{"compound": "Bi₂O₂Se", "space_group": "I4/mmm, no. 139", "system": "+1.2% (110) biaxial strain", "method": "vdW-DF-cx", "calculated band-gap energy [eV]": 0.45}
{"compound": "TiFeTe₄", "space_group": "P2/m, no. 10", "method": "HSE03", "calculated band-gap energy [eV]": 0.00}
{"compound": "AlBN₂", "space_group": "P4̄m2, no. 115", "system": "-1% (100) biaxial strain", "method": "GW (G0W0@PBE)", "calculated band-gap energy [eV]": 4.38}
{"compound": "La₂Si₂O₇", "space_group": "P2₁/m, no. 11", "system": "ε_biax = +1.5% in the (001) plane, all other strains zero", "method": "HSE06", "calculated band-gap energy [eV]": 6.60}
{"compound": "KFeCl₃", "space_group": "Pnma, no. 62", "system": "-0.75% (010) biaxial strain", "method": "PBEsol", "calculated band-gap energy [eV]": 0.00}
{"compound": "BaPbSn2O6", "space_group": "P4/mmm", "method": "TPSS", "calculated band-gap energy [eV]": 1.39}
{"compound": "MgZnO2", "space_group": "R3m", "system": "+2.4% biaxial strain in the (0001) plane, other dimensions held", "expt.": "Mg0.5Zn0.5O (alloy): band gap = 4.5 eV (film)", "method": "PBE0@PBE", "calculated band-gap energy [eV]": 4.03}
{"compound": "BiSbTe", "space_group": "P3m1", "system": "+4.5% uniaxial strain along [1-100]", "method": "PBE", "calculated band-gap energy [eV]": 0.00}